Calculated properties

the GaP (110)/GeSb2Te4 (0001) heterojunction was studied in r2SCAN+rVV10 with HSE06 band edges (remark: this method missed its lab check), where its conduction band offset (GaP relative to GeSb2Te4) equals 1.30 eV.

the Sc2Te3 (001)/Pb2ZrTiO6 (100) [perovskite (110)] heterojunction was studied in r2SCAN+rVV10 with HSE06 band edges (remark: this method missed its lab check), where its conduction band offset (Sc2Te3 relative to Pb2ZrTiO6) equals -0.15 eV.